DFT results

Q: What does harmonic transition-state theory on r2SCAN+rVV10//rev-vdW-DF2 give for BF* dissociation to B* and F* on the Ru(0001) surface (remark: the same calculation in rev-vdW-DF2 missed its lab check on barriers)?
A: The log10(k_f/s⁻¹) at 200 °C is -8.0, the log10(k_f/s⁻¹) at 300 °C is -4.4, the log10(k_f/s⁻¹) at 400 °C is -1.8 and the common logarithm of the rate constant of the back reaction in s⁻¹ per site, at 300 °C and unit coverages is 6.0.

Q: What does harmonic transition-state theory on r2SCAN+rVV10//rev-vdW-DF2 give for the dissociation of adsorbed N₂H₄ into adsorbed NH₂NH and H on F-precovered Mo(110) (7.1 F atoms per nm²) (1.12 nm² cell) (remark: the same calculation in rev-vdW-DF2 missed its lab check on clean surfaces' barriers; the layer rearranges into a higher form than its reference, and a lower one may exist)?
A: The log10(k_f/s⁻¹) at 200 °C is 5.5, the log10(k_f/s⁻¹) at 300 °C is 6.9, the log10(k_f/s⁻¹) at 400 °C is 7.9 and the common logarithm of the rate constant of the back reaction in s⁻¹ per site, at 300 °C and unit coverages is -1.1.

Q: What does harmonic transition-state theory on RPBE//rev-vdW-DF2 give for the reaction Rh(acac)(CO)2* → Rh(acac)(CO)* + CO* on Rh(111) precovered with 10.2 Si per nm² (1.57 nm² cell, acac: acetylacetonate) (remark: may be too fast, as any rise to the separated fragments isn't counted)?
A: The log10(k_f/s⁻¹) at 200 °C is 4.6, the log10(k_f/s⁻¹) at 300 °C is 6.1, the log10(k_f/s⁻¹) at 400 °C is 7.2 and the common logarithm of the reaction probability per molecule striking the surface from the gas at 300 °C is 0.0.

Task: estimate the harmonic transition-state theory on r2SCAN+rVV10//rev-vdW-DF2 result for the MoO₂Cl₂* + H* -> MoO₂Cl* + HCl* step on the Si-terminated tetragonal MoSi₂(112) slab (remark: the same calculation in rev-vdW-DF2 missed its lab check on barriers; a lower path, on which other bonds change too, may exist; only an estimate, as no saddle converged).
Answer: 200 °C forward rate constant per site at unit coverages, log10(k/s⁻¹) -8.6, 300 °C forward rate constant per site at unit coverages, log10(k/s⁻¹) -4.7 and 400 °C forward rate constant per site at unit coverages, log10(k/s⁻¹) -2.0

Task: estimate the harmonic transition-state theory on r2SCAN+rVV10//rev-vdW-DF2 result for the decomposition of surface-bound CCHCH₂CHC to surface-bound CCHCHCHC and hydrogen adatom on Ir(111) (remark: the same calculation in rev-vdW-DF2 missed its lab check on barriers).
Answer: log10(k_f/s⁻¹) at 200 °C 2.6, log10(k_f/s⁻¹) at 300 °C 4.5, log10(k_f/s⁻¹) at 400 °C 5.8 and common logarithm of the rate constant of the back reaction in s⁻¹ per site, at 300 °C and unit coverages 3.3

Task: estimate the harmonic transition-state theory on optB88-vdW//rev-vdW-DF2 result for the reaction Ti(cyclo[CCHCHCHCH])(N(CH3)2)3* → Ti(N(CH3)2)3* + cyclo[CCHCHCHCH]* on Si-terminated C54-TiSi2(111) (remark: the same calculation in rev-vdW-DF2 missed its lab check on barriers; the surface itself rearranges; DFT didn't follow the whole path).
Answer: log10(k_f/s⁻¹) at 200 °C 4.5, log10(k_f/s⁻¹) at 300 °C 5.9, log10(k_f/s⁻¹) at 400 °C 6.9 and common logarithm of the rate constant of the back reaction in s⁻¹ per site, at 300 °C and unit coverages 5.0

Q: What does harmonic transition-state theory on r2SCAN+rVV10//rev-vdW-DF2 give for W(110): cyclo[CH₂CH₂CH₂CH₂CH₂]* → cyclo[CH₂CH₂CH₂CH₂CH]* + H* (remark: the same calculation in rev-vdW-DF2 missed its lab check on barriers)?
A: The log10(k_f/s⁻¹) at 200 °C is 7.8, the log10(k_f/s⁻¹) at 300 °C is 8.6, the log10(k_f/s⁻¹) at 400 °C is 9.2, the common logarithm of the rate constant of the back reaction in s⁻¹ per site, at 300 °C and unit coverages is -0.4 and the common logarithm of the reaction probability per molecule striking the surface from the gas at 300 °C is -1.4.